Calculated properties

AgThTeF3 (space group R3m) by r²SCAN -> volume 23.3 Å³ per atom